Simulation summary

[r²SCAN] RbBeInF6 (space group No. 11): volume = 12.8 Å3/atom
[r²SCAN+U] Gd2CrSbO7 (space group No. 74): site-averaged Cr spin moment (incl. induced contributions) = 3 Bohr magnetons
[r²SCAN] Sc3CrC4 (space group Immm): logarithmic derivative of the magnetic moment with respect to volume = 0.93, bulk modulus B = 172 GPa
[r²SCAN] LaMg2PtIn (space group No. 107): electronic density of states N(E_F) with SO coupling = 0.50 per eV per atom
[r²SCAN+rVV10] Tl2InSbBr6 (space group R3): electron effective mass m* = 1.30 m0
[r²SCAN] Ca3Cr3N5 (space group No. 2): bulk-to-shear modulus ratio = 2.61, longitudinal sound velocity v_L = 6.62 km s⁻¹, shear-wave speed c_s = 3.33 km s⁻¹, average speed of sound = 3.74 km s⁻¹, T_Debye = 469 K, κ_min = 1.3 W/m·K
[r²SCAN+U+rVV10] CoMn5O12 (space group No. 12): E_f = -1.61 eV/atom
[r²SCAN+rVV10] Na2SrThBr8 (space group No. 10): E_f = -1.96 eV/atom
[r²SCAN] HfFeAl2 (space group No. 62): number of electrons in occupied 5d states per Hf atom = 3.1, band center ε_5d − E_F of occupied Hf states = -2.29 eV, number of electrons in occupied 3d states per Fe atom = 6.9, band center ε_3d − E_F of occupied Fe states = -2.13 eV, number of electrons in occupied 3p states per Al atom = 2.3, band center ε_3p − E_F of occupied Al states = -3.37 eV
[r²SCAN+rVV10] KAuZrTe2Se (space group No. 11): main component V_zz of the EFG tensor at K = 0.73 ×10²¹ V/m², electric field gradient asymmetry η at the potassium nucleus = 0.55, abs(C_Q) for K = 1.07 MHz, K NQR frequency ν_NQR (highest line) = 0.561 MHz, main component V_zz of the EFG tensor at Zr = -4.04 ×10²¹ V/m², electric field gradient asymmetry η at the zirconium nucleus = 0.73
[r²SCAN] ScPtP (space group No. 62): main component V_zz of the EFG tensor at Sc = -1.39 ×10²¹ V/m², electric field gradient asymmetry η at the scandium nucleus = 0.75, abs(C_Q) for Sc = 7.41 MHz, Sc NQR frequency ν_NQR (highest line) = 1.49 MHz, main component V_zz of the EFG tensor at P = 4.72 ×10²¹ V/m², electric field gradient asymmetry η at the phosphorus nucleus = 0.59
[r²SCAN] MgPd4Au (space group No. 65): bulk modulus = 154 GPa